{"formula": "missing Si atom close to the HfSiO4/Si(001) heterointerface", "case": "3.1 Å into the Si from interface 1, the upper (001) face of Si against HfSiO4", "xc": "DFT-HSE06", "remark": "one site in one model; shallow levels aren't counted; includes a wider rearrangement of the stack; the defect moves or rebonds away from this site", "stable charge across the gap of Si [e]": 0.00}
{"formula": "interstitial H near the interface of ZrO2/SiO2 on Si(001)", "case": "0.7 Å into the amorphous SiO2 from interface 1, the upper (001) face of Si against SiO2, bonded to 2 Si at charge +1, bonded to 1 Zr at charge -1", "xc": "TASK", "remark": "one site in one model; shallow levels aren't counted; its depth differs with its charge", "stable charge across the gap of Si [e]": -1}
{"formula": "interstitial O near the interface of Al2O3 on Si(001)", "case": "7.7 Å into the Si from interface 2, the lower (001) face of Si against Al2O3, bonded to 2 Si at charge 0", "xc": "DFT-r2SCAN", "remark": "one site in one model; shallow levels aren't counted", "stable charge across the gap of Si [e]": 0.00}
{"formula": "H-decorated Se_Si near the (001) Si–SiO2 interface", "case": "3.7 Å into the Si from interface 1", "xc": "TASK", "remark": "one site in one model; shallow levels aren't counted", "stable charge across the gap of Si [e]": 1}